Simulation summary

At the r²SCAN level, Rhᵢ migration in Ti (P6₃/mmc) (remark: this method missed its lab check) shows an energy of the highest saddle above the substitutional guest of 1.70 eV.